Calculated properties

niobium vanadium oxide (NbVO5) (space group P2_1/c) | r2SCAN meta-GGA | hole mass (along b): 2.4 m_e | hole mass (at 3° from c): 3.1 m_e | hole mass (at 3° from the normal to the bc plane): 24 m_e
cesium sodium beryllium fluoride (Cs3NaBe2F8) (space group P-3m1) | r2SCAN meta-GGA | hole mass (in the ab plane): 18 m_e | hole mass (along c): 5.5 m_e
Ca2[B3O4(OH)4]Cl (space group P2_1/c) | r2SCAN meta-GGA | hole mass (at 27° from [101]): 6.6 m_e | hole mass (along b): 11 m_e | hole mass (along [10−1]): 19 m_e
rubidium sodium uranium sulfide (Rb3NaU3S8) (space group R-3m) | r2SCAN+rVV10 | hole mass (in the ab plane): 6.5 m_e
RbCdGeP2 (space group P-1) | r2SCAN+rVV10 | hole mass (at 17° from the normal to the ab plane): 0.47 m_e | hole mass (at 12° from b): 1.3 m_e | hole mass (at 2° from the normal to the bc plane): 19 m_e
thallium plutonium selenide (TlPuSe4) (space group P4/nbm) | r2SCAN+rVV10 | hole mass (in the ab plane): 1.6 m_e | hole mass (along c): 8.5 m_e
cesium calcium uranium sulfide (Cs2Ca2US6) (space group C2/m) | r2SCAN+rVV10 | hole mass (along b): 1.9 m_e | hole mass (at 9° from a): 2.0 m_e | hole mass (at 9° from the normal to the ab plane): 4.7 m_e
Rb3BO3 (space group P2_1/c) | r2SCAN meta-GGA | hole mass (at 13° from the normal to the bc plane): 16 m_e | hole mass (along b): 26 m_e